- O-site F in amorphous Ga-Zn mixed oxide ([Ga]:[Zn] = 1:5): HSE06 (relaxed in HSE06) (remark: a learned potential made the glass; not checked against measurements) O vacancy filling energy standard deviation across sites (½F₂ as the source, initial charge 0, final charge +1, Fermi energy at the CBM) 0.21 eV, O vacancy filling energy standard deviation across sites (½F₂ as the source, initial charge +2, final charge +1, Fermi energy at the CBM) 0.51 eV
- one N atom replacing one O atom in amorphous In-Ga-Zn oxide (In:Ga:Zn atomic ratio 3:1:1): HISS (remark: a learned potential made the glass; not checked against measurements, and a related check on crystals missed) O vacancy filling energy standard deviation across sites (½N₂ as the source, initial charge 0, final charge -1, Fermi energy at the CBM) 0.68 eV
- one F atom replacing one O atom in a-InGaZnO₄ at a reduced density of 4.75 g/cm³: HSE06 (remark: a learned potential made the glass; not checked against measurements) O vacancy filling energy standard deviation across sites (½F₂ as the source, initial charge 0, final charge +1, Fermi energy at the CBM) 0.41 eV
- one F atom replacing one O atom in amorphous In-Ga-Zn oxide (In:Ga:Zn atomic ratio 10:1:1): HSE06 (relaxed in HSE06) (remark: a learned potential made the glass; not checked against measurements; the sites that gave a value needn't be typical) O vacancy filling energy standard deviation across sites (½F₂ as the source, initial charge 0, final charge +1, Fermi energy at the CBM) 0.46 eV
- one Cl atom replacing one O atom in amorphous In-Ga-Zn oxide (In:Ga:Zn atomic ratio 2:1:1): HSE06 (remark: a learned potential made the glass; not checked against measurements) O vacancy filling energy standard deviation across sites (½Cl₂ as the source, initial charge 0, final charge +1, Fermi energy at the CBM) 0.53 eV, O vacancy filling energy standard deviation across sites (½Cl₂ as the source, initial charge +2, final charge +1, Fermi energy at the CBM) 0.67 eV
- one N atom replacing one O atom in amorphous In-Ga-Zn oxide (In:Ga:Zn atomic ratio 2:1:2): HSE06 (relaxed in HSE06) (remark: a learned potential made the glass; not checked against measurements, and a related check on crystals missed) O vacancy filling energy standard deviation across sites (½N₂ as the source, initial charge 0, final charge -1, Fermi energy at the CBM) 0.48 eV
- F on O's site in amorphous In-Ga oxide (In:Ga = 3:1): HSE06 (remark: a learned potential made the glass; not checked against measurements; the sites that gave a value needn't be typical) O vacancy filling energy standard deviation across sites (½F₂ as the source, initial charge 0, final charge +1, Fermi energy at the CBM) 0.36 eV
- N on O's site in amorphous Ga2O3: HSE06 (remark: a learned potential made the glass; not checked against measurements, and a related check on crystals missed) O vacancy filling energy standard deviation across sites (½N₂ as the source, initial charge 0, final charge -1, Fermi energy at the CBM) 0.49 eV, O vacancy filling energy standard deviation across sites (½N₂ as the source, initial charge +2, final charge -1, Fermi energy at the CBM) 0.79 eV